Computed values

When Ge2Pd3Pt4Si2Ti (I4mm) is calculated with PBEsol, the volume is 15 Å3/atom. We ran PBEsol on a neutral Ta vacancy (site 1 of 2) in Ta3WTi2C6 (P-1) (24-atom cell, from the pure elements) and found that its ΔEf is 5.6 eV. When a neutral Te-on-In antisite in Ba2InTe4 (P21/m) (28-atom cell) is calculated with HSE06 (remark: doubtful: the cells may differ in a second way, such as a distortion that only some of them made, so their differences needn't come from the stated change), the DOS near EF (about ±0.4 eV) is 0.106 states/eV per atom. We ran r2SCAN on the (100) surface of CaGa3Al (I4mm) (13.0 Å film) and found that its DOS near EF (about ±0.2 eV) is 0.282 states/eV per atom. When AuBa2Sb (P4/mmm) is calculated with vdW-DF3-opt1, the DOS near EF (about ±0.4 eV) is 0.393 states/eV per atom. When a neutral Li interstitial in Sn2Ge3 (C2/m) (30-atom cell) is calculated with r2SCAN, the DOS near EF (about ±0.4 eV) is 0.197 states/eV per atom. When a (100)-oriented zinc(II) oxide surface (Pbca) (8.2 Å slab) is calculated with r2SCAN, the E_surf is 0.7 J m⁻². We ran LDA on a (100) film of CaZn2GaAl (about 10 Å thick ({100} on the underlying tetragonal axes), with Sn for the outermost Al) and found that its DOS near EF (about ±0.2 eV) is 0.407 states/eV per atom. We ran PBEsol on a neutral Si-on-Pd antisite defect (Si_Pd) in Hf3NiPdSi3 (Amm2) (48-atom supercell, elemental reference states) and found that its ΔEf is 1.2 eV. We ran AM05 on a neutral Co vacancy (V_Co) in Co3Sn7 (Im-3m) (supercell size: 40 atoms, chemical potential limit: Co-rich) (remark: doubtful: it includes the strain energy of another functional's geometry) and found that its ΔEf is 1.3 eV. We ran r2SCAN on a (001)-oriented MoNi2 surface (Cmcm) (8.3 Å slab) and found that its work function Φ is 5.0 eV. When an Au-on-Mo substitution (Au_Mo) in MgMoN2 (P6_3/mmc) (1 out of 8) is calculated with r2SCAN+D3(BJ), the calculated E_LUMO − E_HOMO is 0.000 eV. When Ni4PtSc (Cmmm) is calculated with vdW-DF-cx (remark: doubtful: it includes the strain energy of another functional's geometry), the enthalpy of formation is -0.4 eV atom⁻¹. We ran LDA on CaGa2Pt2 (P4/nmm) and found that its DOS near EF (about ±0.4 eV) is 0.434 states/eV per atom. We ran r2SCAN on a neutral Sr vacancy (V_Sr) (site 1 of 2) in ordered Ba0.25Sr0.75S (P4/mmm) (simulation box of 32 atoms) (remark: doubtful: the moment doesn't fit the electron count, so bands are partly filled on this k-mesh) and found that its total magnetic moment per cell is 1.78 Bohr magnetons and its highest spin magnetic moment among all atomic sites is 0.240 Bohr magnetons. When a (10-10)-oriented AlHfNiPd surface (P6_3mc) (10.8 Å slab) is calculated with r2SCAN, the DOS near EF (about ±0.2 eV) is 0.513 states/eV per atom. We ran HSE06 on a P-on-S substitution (P_S) in CdHg2S2Se (Cmc2_1) (1 out of 12) and found that its energy of substitution is 2.0 eV. When ScTeY (P4/nmm) is calculated with PET-OMat-S (machine-learned potential), the volume is 25 Å3/atom. We ran HSE06 on a neutral C interstitial (C_i) in C5Hf5NTi (P2/m) (24-atom supercell, elemental reference states) (remark: doubtful: it includes the strain energy of another functional's geometry) and found that its ΔEf is 4.3 eV. We ran HSE06 on AsCCr3 (Cmcm) (remark: not the ground state) and found that its calculated electronic band gap is 0.0 eV. When the (11-20) surface of NiAgAl3 (R3m) (7.1 Å film) is calculated with r2SCAN, the average nearest-neighbour interatomic distance is 2.549 Å, the slab thickness between the outermost nuclei is 5.671 Å and the shortest interatomic distance d_min is 2.288 Å. We ran HISS on a Pt-on-Ni substitution (Pt_Ni) in GaNi2O4 (I4_1/amd) (1 out of 8) (remark: doubtful: the cell isn't fully relaxed) and found that its DOS near EF (about ±0.4 eV) is 0.000 states/eV per atom, its total magnetic moment per cell is 12 Bohr magnetons and its highest spin magnetic moment among all atomic sites is 1.752 Bohr magnetons. We ran r2SCAN+SOC on tetragonal perovskite BTO and found that its calculated widest band gap in the vicinity of the Fermi level is 2.229 eV and its calculated E_LUMO − E_HOMO is 2.229 eV. Measurements on it find a band gap of 3.3 eV (perovskite, approximate). We ran optB88-vdW on BaPd2SrTe2 (Pc) (remark: doubtful: it includes the strain energy of another functional's geometry) and found that its enthalpy of formation is -1.2 eV atom⁻¹.